Calculated properties

r²SCAN+U run on LaNiF5 in C2/c finished: effective mass of holes at 5° to the a-axis = 22 m0, hole effective mass along b = 47 m0
r²SCAN+U+rVV10 run on CsIn2VCl6 in P2_1/c finished: n(Cs 5p) per atom summed over filled states = 6.0, centre of gravity of the occupied Cs 5p states with respect to the top of the valence band = -8.23 eV, n(In 5s) per atom summed over filled states = 1.8, centre of gravity of the occupied In 5s states with respect to the top of the valence band = -2.69 eV, n(In 5p) per atom summed over filled states = 0.9, n(V 3d) per atom summed over filled states = 3.4